HSE06 hybrid DFT run on H interstitial in amorphous Ga-Sn-Zn-O (Ga:Sn:Zn = 1:2:4), site average (remark: a learned potential made the glass; not checked against measurements; a larger cell would probably lower r2SCAN's barrier at some sites) finished: E_a,min of the single hop from H on metal to hydroxyl, q = -1 = 0.90 eV
HSE06-D3(BJ)//r2SCAN+rVV10 run on Cl-covered Ge(110), reaction Si2H6(g) + Cl* → SiH3* + SiH3Cl(g) (exchange with a surface group; the two bonds swap partners) at a surface Ge atom, 1.36 nm² cell (remark: not checked against measurements; includes the strain of a crowded layer) finished: pre-reaction adsorption energy, negative when bound = -0.29 eV, overall reaction energy, from separated reactants to separated products = -0.80 eV
RPBE//r2SCAN+rVV10 run on fluorinated anatase TiO2 (001) surface (4.7 terminal F/nm²) with 3.1 HF/nm² adsorbed, in-plane supercell area: 1.28 nm2 (remark: a rebuilt layer, which a real surface needn't reach) finished: change in vacuum level on surface modification, aligned to the potential in the slab interior = -0.57 eV
r2SCAN on HSE06 geometries run on m-hafnium oxide, Ba_Hf-Ti_Hf, charge -3, spin 1/2, about C1 symmetry, nucleus: Ba with 8 O at 2.39 to 3.37 Å, part of the defect, 3.64 Å from the atom with the most spin (remark: the isotropic part lacks core polarization) finished: isotropic ¹³⁷Ba hyperfine coupling a = -2.82 MHz, anisotropic ¹³⁷Ba hyperfine parameter b (A∥ = a + 2b) = -0.56 MHz
harmonic transition-state theory on r2SCAN+rVV10//rev-vdW-DF2 run on the reaction Ni(iPr-dad)2* → Ni(CH3CH(CH3)NCHCHNC(CH3)CH3)(iPr-dad)* + H* on Ni(111), iPr-dad: 1,4-diisopropyl-1,4-diazabutadiene (remark: the same calculation in rev-vdW-DF2 missed its lab check on barriers; its magnetic state may differ from rev-vdW-DF2's; the barrier may be far too high, as the path may not begin at the reactant's lowest pose) finished: 200 °C forward rate constant, log10(k/s⁻¹) = 9.7, 300 °C forward rate constant, log10(k/s⁻¹) = 10.5, 400 °C forward rate constant, log10(k/s⁻¹) = 11.0, log10 of the reaction probability per incident gas molecule at 300 °C = 0.0
r2SCAN meta-GGA run on HfO2:(La,F) in the polar Pca2₁ phase, 12.5% cation-site La and 6.25% anion-site F, σ = 0, Hf28La4O60F4 SQS (one configuration), monodomain, direction 1 = longest axis, direction 3 = +P defined from the fluorite structure (remark: not checked against measurements) finished: elastic stiffness constant C11 = 318 GPa, elastic stiffness constant C22 = 353 GPa, elastic stiffness constant C33 = 366 GPa, elastic stiffness constant C23 = 135 GPa, elastic stiffness constant C13 = 110 GPa, elastic stiffness constant C12 = 127 GPa
LC-ωPBE run on near-interface trivalent silicon (two Si back bonds, one O back bond), HfO2 on Si(001), 0.6 Å into the Si from interface 2, the lower (001) face of Si against HfO2, total charge 0, reaction: Si• + H2O → Si-OH + H (remark: one path at one site in one model; the released atom ends up bonded, not free; an end point may not be fully relaxed; not checked against measurements) finished: E_FS relative to neutral DB + H2O(g) = -0.65 eV
rev-vdW-DF2 on r2SCAN+rVV10 geometries run on amorphous InGaZnO4, reaction In-O + NH3 → In-NH2 + H-O of one molecule with one In-O bond, at the bond with the lowest transition state found (remark: barely checked against measurements; a learned potential made the glass; probably about 0.2 eV too low, to judge by coupled cluster on molecules; the search is unsure in glasses with a metal; includes the molecule's move from another atom, where it may react more easily) finished: energy barrier relative to the most stable pre-reaction complex at the bond = 0.53 eV
r2SCAN+rVV10 run on β-Si3N4(0001) with NH2 and NH coverages of 6.0 and 6.0 nm⁻², band of the Si-N stretch of NH2 bonded to Mo and Si (one mode per cell) at the reacting site after the step Mo(CO)6 → Mo(CO)5* + CO, slab model with a cell area of 1.5 nm² (remark: not checked against measurements; the product may have lower forms) finished: absolute IR intensity A per cell (E-field perpendicular to the surface) = 60 km/mol
rev-vdW-DF2 run on adsorbed IrCl(CO)3 on IrAl(110) (mixed Al/Ir termination, C2H5 precoverage 3.9 nm⁻²), periodic surface cell of 1.02 square nanometres (remark: this method missed its lab check on clean surfaces; an adsorbed state may be short-lived; it may split as it lands) finished: shift in adsorption energy vs. the clean surface (positive if weaker) = 0.14 eV
r2SCAN molecular dynamics run on fluorine-modified monolayer MoS2 with 1.4 F per nm², recoil ejection of SF2 from the surface, whole SF2 group kicked along the outward surface normal, 3 S–Mo bonds to the surface, group's S atom 1.35 Å below the topmost atom, 1.40 nm² cell, 0 K (remark: not checked against measurements; may be off, as the trajectory didn't conserve energy well) finished: estimated outward kinetic energy E_k retained by SF2 after ejection by a recoil of 2.554 eV = 0.17 eV
LAK on r2SCAN geometries run on Ga2O3 in the amorphous phase, O atom (bonded to 3 Ga; 3.41 Å from the defect) at an O vacancy holding one H (charge -1; as H on metal; the missing O was bonded to 3 Ga; nearest metals Ga at 1.4 Å, Ga at 1.5 Å, Ga at 2.6 Å, Ga at 2.8 Å and Ga at 3.4 Å) (remark: such values missed their lab check; a learned potential made the glass; the structure isn't a minimum in HSE06; metals trap two of the electrons) finished: electric quadrupole coupling constant C_Q of the O-17 nucleus = 5.83 MHz
r2SCAN meta-GGA run on amorphous ternary oxide containing gallium and zinc in a mole ratio of 1 to 5, O atom (bonded to 1 Ga and 3 Zn; 2.74 Å from the defect) at an O vacancy holding one H (charge +1; as H on metal; the missing O was bonded to 2 Ga and 1 Zn; nearest metals Ga at 1.7 Å, Zn at 2.0 Å, Ga at 2.9 Å, Zn at 3.1 Å and Ga at 3.4 Å) (remark: not checked against measurements; a learned potential made the glass; without the cell's charged background, about 0.2 eV higher per unit of positive charge; with the core hole its sign may differ) finished: initial-state chemical shift of the O 1s binding energy from its mean in the defect-free film = 0.46 eV, O 1s binding energy shift without final-state effects, relative to the same atom in the absence of the defect = 0.07 eV
r2SCAN+rVV10 run on tetragonal P4mm PbZr0.5Ti0.5O3(001) ferroelectric capacitor with Cu(001) electrodes under short-circuit boundary conditions, 16 cation planes thick, ending in (Zr,Ti)O2 below and PbO above, ordered alloy, fcc Cu strained to fit the film, single domain, polarized toward the top interface, at the interface that the polarization points away from (remark: not checked against measurements) finished: distance along the interface normal from the film's last cations to the 1st electrode layer = 2.37 Å, first-layer buckling of the electrode = 0.53 Å, electrode Bader charge (half nearest the interface) = 2.74 e/nm², average Bader charge of the film's outermost O atoms = -1.24 e, maximum protrusion of film oxygen beyond the film's outermost cations = 0.37 Å
DFT-LDA run on NaCl-type GaN with 12.5% Mg and 4.17% Mo substitution on the cation sublattice, σ = 0, single SQS configuration, Ga40Mg6Mo2N48 (remark: the same calculation in HSE06 missed its lab check) finished: calculated band gap (counting any defect levels) = 1.1 eV
r2SCAN meta-GGA run on amorphous ternary oxide containing indium and zinc in a mole ratio of 1 to 2, O atom (bonded to 2 In and 2 Zn at 1.92 to 2.23 Å), non-defective cell, melt-quench realization 4 (remark: such values missed their lab check; a learned potential made the glass) finished: electric quadrupole coupling constant C_Q of the O-17 nucleus = -1.67 MHz, EFG asymmetry parameter η = 0.81
r2SCAN meta-GGA run on tetragonal niobium trialuminide (space group I4/mmm, no. 139), nitrogen trapped by the aluminum vacancy, minimum-energy V_Al site, local environment of N: 3 Al, 2 Nb finished: minimum N-Al distance = 1.98 Å, minimum N-Nb distance = 2.02 Å, distance from N to the nearest ideal Al lattice site (vacant) = 1.90 Å
HSE06 hybrid DFT run on an As vacancy near the interface of Al2O3 on As-terminated In0.5Ga0.5As(001), 3.8 Å into the In0.5Ga0.5As from interface 1, the upper As-terminated (001) face of In0.5Ga0.5As against Al2O3, at a site bonded to 2 Ga + 2 In (remark: one site in one model) finished: net spin magnetic moment in charge state -2 = 1 μB, shortest Ga-In internuclear distance across the vacancy with the defect in charge state -2 = 2.68 Å, maximum Hirshfeld spin moment on a single atom (Ga), charge state -2 = 0.23 μB
ωB97M-V//r2SCAN+rVV10 run on AlN(10-10), with one OH on each top Al and one H on each top N, reaction O-H* + WF6 → O-WF5* + HF (first ligand exchange), 0.93 nm² cell (remark: not checked against measurements; other bonds change too) finished: pre-reaction adsorption energy, negative when bound = -1.18 eV
RPBE on rescaled rev-vdW-DF2 geometries run on penetration of atomic oxygen into the aluminum-terminated (100) surface of RuAl, weakest-bound atom of a 9.8 atoms/nm² O adlayer (7 per supercell), from its preferred adsorption site to its preferred subsurface site in the top 2.15 Å, others still adsorbed (remark: not checked against measurements; the layer reconstructs the surface, and other reconstructions may be lower; a whole plane shifted sideways, so it may depend on the slab's size; the saddle leads to a state with another adatom moved) finished: ZPE-uncorrected overall barrier = 1.04 eV
HSE06 ΔSCF run on SiO2 on polar 4H-SiC surfaces, added N atom (bonded to 3 Si at 1.77 to 1.78 Å; 0.9 Å into the 4H-SiC from the interface at the C face (000-1) of 4H-SiC) at a C dangling bond (backed by three Si) with N in place of the C (charge 0; 0.9 Å into the 4H-SiC from the interface at the C face (000-1) of 4H-SiC) in a stack (remark: atoms' shifts narrowly missed their lab check; one small model of the interface) finished: binding-energy separation between the N 1s core level and the 4H-SiC VBM (calibrated with one measured line) = 396.03 eV
transition-state theory on RPBE//r2SCAN+rVV10 run on pristine GaP(110) surface, etch step CH3Cl(g) → CH3 (on 1 P) + Cl (on 1 Ga) (CH3Cl breaking its C-Cl bond), in-plane supercell area: 1.25 nm2 (remark: not checked against measurements) finished: log10 of the rate in s⁻¹ at which a free site reacts over the barrier with the gas at 1 Torr, 25 °C = -14.0, log10 of the rate in s⁻¹ at which a free site reacts over the barrier with the gas at 1 Torr, 250 °C = -7.3, log10 of the rate in s⁻¹ at which a free site reacts over the barrier with the gas at 1 Torr, 600 °C = -3.4
r2SCAN+rVV10 on rescaled r2SCAN geometries run on hexagonal pentatitanium trisilicide (space group P6_3/mcm, no. 193), chlorine trapped by the titanium vacancy, lowest in energy of the symmetry-distinct Ti sites (remark: not checked against measurements; includes the vacancy's move to another kind of site; a site further from the vacancy may bind it more) finished: base-10 logarithm of the number of vacancies per host atom needed to bind half of the chlorine atoms at 100 °C = -1.3, base-10 logarithm of the number of vacancies per host atom needed to bind half of the chlorine atoms at 400 °C = -1.4, base-10 logarithm of the number of vacancies per host atom needed to bind half of the chlorine atoms at 800 °C = -1.4
RPBE at r2SCAN's lattice run on cadmium telluride, V_Cd-H_i, charge -1, C3v symmetry, local vibrational mode: the 2nd highest of 2, a bend or wag of H across its bond to Te, 2-fold degenerate finished: ω_harm (64-site cell, 1 k-point) = 355 cm-1